Calculated properties

## NbPd15Sn4 [P4/mmm, #123]
r2SCAN results
mean Bader charge (Nb): 1.55 e
mean Bader charge (Pd): -0.33 e
mean Bader charge (Sn): 0.84 e

## BaAuGe [P213]
r2SCAN results
mean Bader charge (Ba): 1.27 e
mean Bader charge (Au): -0.98 e
mean Bader charge (Ge): -0.30 e

## Ba3SnO [Imma, #74]
r2SCAN+rVV10 results
mean Bader charge (Ba): 1.22 e
mean Bader charge (Sn): -2.16 e
mean Bader charge (O): -1.49 e

## Ca3RhC4 [C2/m, #12]
r2SCAN results
mean Bader charge (Ca): 1.43 e
mean Bader charge (Rh): -0.67 e
mean Bader charge (C): -0.90 e

## NaEuGeO4 [Pnma]
r2SCAN results
mean Bader charge (Na): 0.88 e
mean Bader charge (Eu): 2.15 e
mean Bader charge (Ge): 2.40 e
mean Bader charge (O): -1.36 e

## Ta2InB [P63/mmc, #194]
r2SCAN results
mean Bader charge (Ta): 1.18 e
mean Bader charge (In): -0.53 e
mean Bader charge (B): -1.82 e

## Rb4KTl3I8 [R-3m, #166]
r2SCAN+rVV10 results
mean Bader charge (Rb): 0.82 e
mean Bader charge (K): 0.83 e
mean Bader charge (Tl): 0.60 e
mean Bader charge (I): -0.74 e

## ScCuSn2 [Cmcm, #63]
r2SCAN results
mean Bader charge (Sc): 1.49 e
mean Bader charge (Cu): -0.48 e
mean Bader charge (Sn): -0.51 e